First-principles data

1. GaN, pair made of Sc on the Ga site and Sc on the Ga site: DFT-HSE06 (remark: shallow levels aren't counted) q (only stable state) 0 e
2. GaSb, interstitial La diffusion, charge state +3: RPA+ on HSE06's orbitals E_mig for diffusion in three dimensions 1.89 eV
3. SrPtIn6 (space group P4/mmm), (001) surface, ending in Sr over In: DFT-r2SCAN electron work function 2.61 eV
4. ceria (CeO2), interstitial O, in the growth environment that most promotes this defect: r2SCAN with HSE06 band edges (remark: further charges may be stable) formation energy at the VBM for charge state -2 7.21 eV
5. ZnS2 (space group Pa-3, cubic), (110) surface plane, S termination above Zn2S2, from the bulk band edges: DFT-HSE06 EA 3.38 eV
6. SrMgB2O5 (space group P21/c, monoclinic), interstitial O, in the growth environment that most promotes this defect: r2SCAN with HSE06 band edges (remark: further charges may be stable) formation energy at the VBM for charge state 0 2.59 eV, formation energy at the VBM for charge state -1 5.01 eV, formation energy at the VBM for charge state -2 7.70 eV
7. BaLa2PtO5 (space group P4/mbm, tetragonal), (100) surface plane, La termination above 2 O, from the bulk band edges: DFT-HSE06 (remark: The ionisation energy lies outside the usual range, so it may be wrong) ionization energy 1.99 eV
8. Mg3HgSe4 (space group Pmn21), (110) surface, ending in HgSe over MgSe, from the bulk band edges: r2SCAN+rVV10 EA 4.27 eV
9. CoNiAl2 (space group P4/mmm, tetragonal), (100) surface plane, 2 Al termination above CoNi: DFT-r2SCAN electron work function 3.86 eV
10. chalcopyrite InAlAs2 (space group I-42d), As on Al's site, in the growth that favours it most: r2SCAN+rVV10 with HSE06 band edges formation energy at the VBM for charge state +2 0.06 eV, formation energy at the VBM for charge state +1 0.59 eV, formation energy at the VBM for charge state 0 1.55 eV, formation energy at the VBM for charge state -1 3.41 eV, formation energy at the VBM for charge state -2 5.51 eV
11. orthorhombic SiAs2 (space group Pbam, orthorhombic), Si vacancy, Wyckoff position 4h (0.19, 0.76, 0.5): r2SCAN+rVV10 with HSE06 band edges (remark: further charges may be stable) E_ZPL (hole capture, initial charge -2) 0.96 eV, lattice relaxation energy for hole capture by the -2 charge state 0.10 eV, mean phonon energy of the q → q + 1 hole-capture transition with q = -2 29 meV, lower-bound estimate of the Huang–Rhys parameter S for hole trapping in charge state -2 3.5, classical barrier for nonradiative hole capture in charge state -2 1.87 eV, peak emission energy Eem for hole capture at charge -2 (if radiative) 0.86 eV
12. enargite-type Cu3PSe4, interstitial Cu, in the growth environment that most promotes this defect: r2SCAN with HSE06 band edges (remark: further charges may be stable) formation energy at the VBM for charge state +1 0.76 eV, formation energy at the VBM for charge state -1 2.38 eV
13. MgSn2F6 (space group P21/c, monoclinic), (001) surface plane, Sn termination above F, from the bulk band edges: DFT-HSE06 ionization energy 7.14 eV
14. Si2Se (space group Cmcm, orthorhombic), (010) surface plane, Se termination above Si: r2SCAN+rVV10 shift of the outer Se atoms toward the vacuum, relative to the slab midplane 0.00 Å
15. InGa2Sb3 (space group Cc, monoclinic), neutral Ga vacancy, 4a position, fractional coordinates 0.5, 0.25, 1.0, gallium-rich environment: r2SCAN+rVV10 E_form 2.06 eV
16. Cd2Sn2AsP3 (space group C2, monoclinic), O on the P site, 2b site (0, 0.75, 0.5), under growth conditions most favorable to the defect: r2SCAN+rVV10 with HSE06 band edges (remark: further charges may be stable) defect formation energy at mid-gap 1.65 eV
17. thiospinel CoRh2S4 (space group Fd-3m), (311) surface, ending in Rh over 3 S, from the bulk band edges: DFT-HSE06 EA 4.50 eV
18. Ba2CuWO6 (space group I4/mmm, tetragonal), (001) surface plane, half a layer of Ba termination above O, from the bulk band edges: DFT-r2SCAN EA 1.84 eV
19. BaYCuTe3 (space group Cmcm, orthorhombic), Ba-on-Y antisite, in the growth environment that most promotes this defect: r2SCAN+rVV10 with HSE06 band edges defect formation energy at mid-gap 0.87 eV
20. CuGaOS (space group P21/c, monoclinic), N on the O site: DFT-HSE06 acceptor ionization energy (0/-) 0.13 eV, E_CBM - E(0/-) 1.21 eV
21. Ba0.7Ca1.3CuO3 (space group Immm), random alloy: DFT-r2SCAN formation energy -2.28 eV per atom
22. CaGaO(BO3) (space group Ccc2, orthorhombic), N on the O site, 8d: 0.2, 0.36, 0.32: DD-RSH-CAM E(3+/2+) - E_VBM 2.05 eV, E_CBM - E(3+/2+) 6.30 eV, acceptor ionization energy (0/-) 4.96 eV, E_CBM - E(0/-) 3.39 eV
23. sinoite (Si2N2O), pair made of F on the O site and a N vacancy: DFT-HSE06 (remark: F_O–v_N can rearrange into a lower defect) E(-/2-) - E_VBM 4.92 eV, E_CBM - E(-/2-) 1.69 eV
24. FeP3O11 (space group C2/c, monoclinic), (010) surface plane, O (out of PO3) termination above 2 O, 2 O (out of PO3), 2 P, half a layer of O, 2 O, PO (out of PO3), 2 O, 2 Fe, 2 O, 2 O, PO2 (out of PO3) and 2 P: r2SCAN+U surface formation energy 0.45 J/m2